First-principles data

We ran SevenNet-0+D3(BJ) (machine-learned potential) on C$_{4}$H$_{12}$Br$_{4}$CuN$_{2}$ (C2/c) (under 9 GPa pressure) (remark: doubtful: it relaxed to a cell whose proportions differ from the given one's by over 8%; without LO-TO splitting) and found that its maximum zone-center phonon frequency (no LO-TO splitting) is 3124 cm⁻¹.